1. bare (110) face of molybdenum, inhibitor layer of trimethylamine (bound by NMe3 → C3H8N* + ½ H2), in-plane cell area 1.54 nm²: r²SCAN+rVV10 (remark: this method missed its lab check on layers' densities and losses; its electronic state is in doubt) reaction energy per additional molecule on increasing the coverage from 0 to 0.7 nm⁻² -1.44 eV, reaction energy per additional molecule on increasing the coverage from 0.7 to 1.3 nm⁻² -1.21 eV, reaction energy per additional molecule on increasing the coverage from 1.3 to 2 nm⁻² -0.97 eV, reaction energy per additional molecule on increasing the coverage from 2 to 2.6 nm⁻² -0.97 eV, reaction energy per additional molecule on increasing the coverage from 2.6 to 3.3 nm⁻² -0.69 eV, reaction energy per additional molecule on increasing the coverage from 3.3 to 3.9 nm⁻² -0.06 eV
2. bare (0001) face of ruthenium, inhibitor layer of butanoic acid (bound by nPrCOOH → C4H7O2* + ½ H2), in-plane cell area 1.57 nm²: optB88-vdW//r²SCAN+rVV10 (remark: r2SCAN+rVV10 missed its lab check on layers' densities and losses) reaction energy per additional molecule on increasing the coverage from 4.4 to 5.1 nm⁻² -1.73 eV, reaction energy per additional molecule on increasing the coverage from 5.1 to 5.7 nm⁻² -1.46 eV, reaction energy per additional molecule on increasing the coverage from 5.7 to 6.3 nm⁻² -1.19 eV, reaction energy per additional molecule on increasing the coverage from 6.3 to 7 nm⁻² 0.82 eV
3. Cu(111) (clean surface), ordered monolayer of the amine C4H11N (R-NH2 → RNH2*, R = butyl): rev-vdW-DF2 (remark: not checked against measurements; a small difference, which magnifies errors) reaction energy per additional molecule as coverage goes from 3.64 to 4.55 nm⁻² (negative if favourable) -0.7 eV
4. α-quartz SiO2(0001) slab with a geminal hydroxyl coverage of 9.7 OH/nm², ordered monolayer of the silanetriol C11H26O3Si (O-H* + R-Si(OH)3 → O-Si(OH)2R* + H2O, R = undecyl): rev-vdW-DF2 (remark: not checked against measurements; the silanes aren't cross-linked; a small difference, which magnifies errors; at one density or more, includes a rearrangement of the surface) reaction energy per additional molecule as coverage goes from 3.25 to 4.87 nm⁻² (negative if favourable) -1.3 eV
5. W(110) (clean surface), ordered monolayer of the phosphonic acid C11H25O4P (R-PO(OH)2 → RPO3H* + ½ H2, R = 11-hydroxyundecyl): r²SCAN+rVV10 on rev-vdW-DF2 geometries (remark: not checked against measurements; a small difference, which magnifies errors) reaction energy per additional molecule as coverage goes from 3.54 to 4.04 nm⁻² (negative if favourable) -3.9 eV, reaction energy per additional molecule as coverage goes from 4.04 to 4.72 nm⁻² (negative if favourable) -5.1 eV
6. non-crystalline HfO2 with 6.7 surface OH groups per square nanometer, inhibitor layer of aniline (bound by aniline + OH* → C6H6N* + H2O), in-plane cell area 1.19 nm²: ωB97M-V//r²SCAN+rVV10 (remark: r2SCAN+rVV10 missed its lab check on layers' densities and losses; one patch of a glass that a learned potential made; the full layer is unfavourable at 200 °C and 100 Pa) reaction energy per additional molecule on increasing the coverage from 3.3 to 4.2 nm⁻² 0.54 eV, reaction energy per additional molecule on increasing the coverage from 4.2 to 5 nm⁻² 1.10 eV
7. non-crystalline Al2O3 with 7.2 surface OH groups per square nanometer, inhibitor layer of benzoic acid (bound by PhCOOH + OH* → C7H5O2* + H2O), in-plane cell area 1.11 nm²: r²SCAN+rVV10 (remark: this method missed its lab check on layers' densities and losses; one patch of a glass that a learned potential made; the slab has a lower form) reaction energy per additional molecule on increasing the coverage from 0 to 0.9 nm⁻² -0.88 eV, reaction energy per additional molecule on increasing the coverage from 0.9 to 1.8 nm⁻² -0.97 eV, reaction energy per additional molecule on increasing the coverage from 1.8 to 2.7 nm⁻² -0.50 eV, reaction energy per additional molecule on increasing the coverage from 2.7 to 3.6 nm⁻² -0.38 eV, reaction energy per additional molecule on increasing the coverage from 3.6 to 4.5 nm⁻² -0.68 eV, reaction energy per additional molecule on increasing the coverage from 4.5 to 5.4 nm⁻² 1.05 eV
8. clean (101) facet of anatase-phase TiO2, ordered monolayer of the phosphonic acid C4H11O3P (R-PO(OH)2 → RPO3H* + H*, R = butyl, H* on a surface anion): r²SCAN+rVV10 on rev-vdW-DF2 geometries (remark: not checked against measurements; a small difference, which magnifies errors) reaction energy per additional molecule as coverage goes from 2.58 to 3.45 nm⁻² (negative if favourable) -2.1 eV
9. amorphous Si3N4 with 4.3 NH2 and 4.3 NH per nm², inhibitor layer of phenol (bound by phenol → C6H5O* + H*, opening a bond of the surface), 1.16 nm² cell: ωB97M-V//r²SCAN+rVV10 (remark: r2SCAN+rVV10 missed its lab check on layers' densities and losses; one patch of a glass that a learned potential made; sensitive to the site; the slab has a lower form) reaction energy per additional molecule on increasing the coverage from 0 to 0.9 nm⁻² -1.92 eV, reaction energy per additional molecule on increasing the coverage from 0.9 to 1.7 nm⁻² -1.88 eV, reaction energy per additional molecule on increasing the coverage from 1.7 to 2.6 nm⁻² -1.23 eV